r2SCAN+rVV10 predicts that In2AlSe4 [I-42m] has a Vzz(In) of 3.86 ×10²¹ V/m², an EFG asymmetry parameter η at the In site of 0.00, an unsigned quadrupole coupling constant (QCC) of In of 72.0 MHz, a highest In NQR frequency of 12.0 MHz, a Vzz(Al) of 2.12 ×10²¹ V/m² and an EFG asymmetry parameter η at the Al site of 0.00.